First-principles data

rev-vdW-DF2 gives the band of the antisymmetric Hf-Cl stretch of Cl bonded to Hf (one mode per cell) at the reacting site after the step Ga-O-H* + HfCl4 → Ga-O-HfCl3* + HCl (earlier: GaMe3 binds at O-H and loses Me as CH4, then H2O replaces the grafted group's Me with OH, releasing CH4 (twice)) on hydroxylated (101) face of α-cristobalite SiO₂ with 4.9 OH nm⁻² present as single silanols (slab model with a cell area of 1.6 nm²) (remark: not checked against measurements; the product may have lower forms; less sure, as it couples to atoms that were held) an absolute IR intensity A per cell (E-field perpendicular to the surface) of 0.3 km/mol. r2SCAN predicts that an O atom (bonded to 2 In and 2 Zn; 3.37 Å from the defect) at an O vacancy (charge +2; the missing O was bonded to 2 In and 1 Zn; nearest metals Zn at 2.1 Å, In at 2.4 Å, In at 2.8 Å, Zn at 3.1 Å and Zn at 3.1 Å) in amorphous indium gallium zinc oxide with an atomic ratio of In:Ga:Zn = 2:1:3 (remark: not checked against measurements; a learned potential made the glass; includes a lasting rearrangement of the glass; without the cell's charged background, about 0.2 eV higher per unit of positive charge; with the core hole its sign may differ) has an O 1s binding energy shift without final-state effects, relative to the O average in the defect-free film of 0.07 eV and an initial-state oxygen 1s core-electron binding energy minus that of the same atom without the defect of 0.05 eV. HSE06 on r2SCAN geometries gives an O atom (neighbours Ga at 1.90 Å (which has 3 O), Ga at 1.92 Å (4 O), Ga at 1.95 Å (5 O); 6.61 Å from the defect) at an O vacancy (charge +1; the missing O was bonded to 4 Ga; nearest metals Ga at 1.8 Å, Ga at 2.0 Å, Ga at 2.2 Å, Ga at 2.4 Å and Ga at 3.0 Å) in amorphous GaZnO_x (Ga/Zn = 5/1) (remark: a learned potential made the glass; this form is never the stable one in HSE06) a s-orbital spin population in the atom's PAW sphere of 0.011 electrons and an atomic p spin population (PAW sphere) of 0.059 electrons. r2SCAN+rVV10//rev-vdW-DF2 gives HCO adsorbed on a Rh(111) slab already carrying 2.5 Me-amd per nm² (1.57 nm² cell, Me-amd: N,N'-dimethylacetamidinate) (remark: the same calculation in rev-vdW-DF2 missed its lab check on clean surfaces; the slab's lower magnetic state isn't used) a formation energy referenced to gas-phase CH₄, H₂O and H₂ of 1.15 eV.